First-principles data

The (001) face of YPo (space group Fm-3m) (slab thickness = 15.6 Å) was studied in HSE06, where its work function equals 3.3 eV.